Calculated properties

crystal  case  functional  remark  weakest principal silicon-29 hyperfine coupling [MHz]  ²⁹Si principal hyperfine coupling constant (intermediate in magnitude) [MHz]  ²⁹Si principal hyperfine coupling constant of largest magnitude [MHz]
Si  hydrogen at an interstitial site next to sulfur on a lattice site (H_i–S_Si), charge 0, spin 1/2, about C3v symmetry, nucleus: Si with 4 Si at 2.35 to 2.37 Å, 3.81 Å from the atom with the most spin, mean of 6 alike  HSE  the cell is far too small for this state; the isotropic part lacks core polarization  -21.1  -22.1  -24.6